Within DFT (r2SCAN), a platinum interstitial in m-ZrO2 is found to have a distance from the Pt atom to its nearest neighbour, O (charge +3) of 1.95 Å and a distance from the Pt atom to its nearest neighbour, O (charge 0) of 1.99 Å.
MoF6 adsorbed on a-Si3N4 surface at coverages of 4.3 nm⁻² for F and 4.3 nm⁻² for NH (surface cell area 1.16 nm², p = 10 Pa) was studied in transition-state theory on HSE06-D3(BJ)//r2SCAN+rVV10 (remark: not checked against measurements; one patch of a glass that a learned potential made; the slab has a lower form), where its log10 of the equilibrium fractional coverage by the intact molecule, ignoring reactions (250 °C) equals -10.7.